Calculated properties

## adsorbed Ir(CH2CHCH2)2 on Ir(211)
rev-vdW-DF2 results
remark: this method missed its lab check
formation energy relative to Ir(s), CH4(g) and H2(g): 3.01 eV

## substitutional N on the O site in amorphous Ga-Zn-O (Ga:Zn = 2:1), for EF at the conduction band minimum and ½N2 and ½O2 reservoirs, at the oxygen site formerly bound to gallium at 1.89, 1.93 and 1.96 Å
HSE06 (relaxed in HSE06) results
remark: a learned potential made the glass; not checked against measurements, and a related check on crystals missed; one site in one model
formation energy at charge 0: 4.67 eV

## chlorine interstitial (Cl_i) in a-In-Ga-Zn-O with In:Ga:Zn = 3:1:1, at a site where it is a chloride anion at net charge -1, Cl bound to Ga neighbors at 2.35 and 2.68 Å, electron chemical potential at the CBM, μ_Cl = ½μ(Cl2)
r²SCAN results
remark: a learned potential made the glass; not checked against measurements; one site in one model
formation energy at charge -1: -0.01 eV

## MoCp2 adsorbed on Mo(111)
optB88-vdW//rev-vdW-DF2 results
remark: the same calculation in rev-vdW-DF2 missed its lab check
formation energy relative to Mo(s), CH4(g) and H2(g): 7.70 eV

## Si-terminated hexagonal MoSi2(10-11) with adsorbed CH3O
r²SCAN+rVV10//rev-vdW-DF2 results
remark: the same calculation in rev-vdW-DF2 missed its lab check
formation energy relative to CH4(g), H2O(g) and H2(g): -0.24 eV

## Ru(Me-amd)2(CO) adsorbed on Al-terminated RuAl(100), Me-amd: N,N'-dimethylacetamidinate
RPBE//rev-vdW-DF2 results
remark: the same calculation in rev-vdW-DF2 missed its lab check
formation energy relative to Ru(s), CH4(g), NH3(g), H2O(g) and H2(g): 11.11 eV

## SiHCH3 on the Si-terminated PtSi(011) surface (axes b < a < c)
RPBE//rev-vdW-DF2 results
remark: the same calculation in rev-vdW-DF2 missed its lab check
formation energy relative to CH4(g), SiH4(g) and H2(g): 0.23 eV

## Rh(CH2CHCHCH2)Cp adsorbed on Rh(111)
optB88-vdW//rev-vdW-DF2 results
remark: the same calculation in rev-vdW-DF2 missed its lab check; some starts fell apart, so it may be short-lived
formation energy (against Rh(CH2CHCHCH2)Cp(g)): -2.80 eV
formation energy relative to Rh(s), CH4(g) and H2(g): 8.10 eV

## chlorine interstitial (Cl_i) in a-In-Ga-Zn-O with In:Ga:Zn = 1:4:1, relative to ½Cl2 with EF at the conduction band minimum, for a site whose q = -1 configuration is chloride, Cl bridging Ga at 2.32 Å and In at 2.61 Å
DD-PBE0 results
remark: a learned potential made the glass; not checked against measurements; one site in one model; includes a lasting rearrangement of the glass
formation energy at charge -1: -2.26 eV

## adsorbed CH3C(C)C(CH)CH3 on Ru(0001)
RPBE//rev-vdW-DF2 results
remark: the same calculation in rev-vdW-DF2 missed its lab check
reaction energy of formation from gaseous CH4 and gaseous H2: 5.99 eV

## interstitial hydrogen in amorphous InGaZnO4 quenched at 270 K/ps, mean over 5 sites with 1 Ga around the site, Fermi level at the conduction band minimum, against ½H2
HSE results
remark: a learned potential made the glass; not checked against measurements
formation energy of the defect with charge -1 (non-hydride configurations excluded at charge -1): 0.83 eV

## a Si vacancy near the interface of Si4O5N2 on Si(001), 8.9 Å into the Si from interface 2, at a site bonded to 4 Si, Fermi level at the VBM of Si, against Si
HSE results
remark: one site in one model; the defect moves or rebonds away from this site; not checked against measurements
formation energy of the defect with charge q = -2: 5.90 eV